First-principles data

| compound | symmetry | case | theory | remark | result |
|---|---|---|---|---|---|
| tetragonal Sc2IrRuCo4C2 | I4/mmm | - | r2SCAN meta-GGA | - | formation energy from the elements -0.29 eV/atom |
| monoclinic C4H12Br4CuN2 | C2/c | at 9 GPa | r2SCAN+D3(BJ) | - | volume per atom 9.2 Å³/atom |
| Pt3Te4 | R-3m | on the lattice of Pb3Te4 | rev-vdW-DF2 | - | D(E) averaged from about 0.2 eV below to about 0.2 eV above EF 0.733 states/eV per atom |
| monoclinic In2ZrSe3 | P21/m | +1.2% biaxial strain in the (010) plane | r2SCAN+rVV10 | - | volume per atom 27.7 Å³/atom |
| orthorhombic FeC4O4 | Ibam | - | r2SCAN+rVV10 | - | volume per atom 13.6 Å³/atom |
| KCdFBrCl | P1 | - | AM05 | doubtful: it includes the strain energy of another functional's geometry | configurational energy relative to the ordered Pm structure containing 57% unlike pairs -0.278 meV atom⁻¹ |
| rhombohedral MgAl2HfO6 | R3 | - | MACE-MPA-0 (machine-learned potential) | - | stiffness matrix element C44 85.99 GPa; isotropic Poisson ratio (VRH) 0.266; longitudinal wave speed cL in a polycrystal 7.060 km/s; shear sound speed (polycrystalline) 3.984 km/s; elastic-constant Debye temperature TD 612.5 K |
| GaAl3P2As2 | Cmm2 | - | DD-RSH-CAM | - | computed electronic band gap 1.96 eV |
| tetragonal CeRuBiO | P4/nmm | - | r2SCAN meta-GGA | doubtful: the cell isn't fully relaxed | computed electronic band gap 0.00 eV |
| MgPt2Ga | Fm-3m | - | r2SCAN meta-GGA | doubtful: the cell is unstable against strain in DFT | stiffness matrix element C11 116.6 GPa; stiffness matrix element C12 192.2 GPa; stiffness matrix element C44 74.89 GPa |
| CrTi2HfN4 | Cmmm | +1% uniaxial strain along [010] | DFT (PBEsol) | - | net spin moment 0.13 μB/atom |
| δ-Sb2Te | - | +3% uniaxial strain along [11-20], other dimensions held | OFR2 | - | D(E) averaged from about 0.2 eV below to about 0.2 eV above EF 0.068 states/eV per atom |